{"formula": "Ca5Ga6O14(1 1 0)", "sg": "Cmc2_1, #36", "case": "slab: large", "xc": "r2SCAN meta-GGA", "adsorption energy of OH calculated with this run's functional [eV]": 0.96}